monoclinic RhBaGe (P21/c) by r²SCAN -> mean Bader basin volume V_Bader of Ba 29.1 Å^3, mean Bader basin volume V_Bader of Rh 25.6 Å^3, mean Bader basin volume V_Bader of Ge 26.2 Å^3
trigonal caesium hexafluoroiridate(IV) (P-3m1) by r²SCAN -> mean Bader basin volume V_Bader of Cs 32.9 Å^3, mean Bader basin volume V_Bader of Ir 12.1 Å^3, mean Bader basin volume V_Bader of F 15.1 Å^3
triclinic Sm2CoS2O14Te2 (P-1) by r2SCAN+U -> mean Bader basin volume V_Bader of Sm 15.0 Å^3, mean Bader basin volume V_Bader of Co 8.9 Å^3, mean Bader basin volume V_Bader of Te 19.7 Å^3, mean Bader basin volume V_Bader of S 3.5 Å^3, mean Bader basin volume V_Bader of O 15.1 Å^3
cubic Ir4Sr3Ge4 (I-43m) by r²SCAN -> mean Bader basin volume V_Bader of Sr 18.6 Å^3, mean Bader basin volume V_Bader of Ir 23.9 Å^3, mean Bader basin volume V_Bader of Ge 19.5 Å^3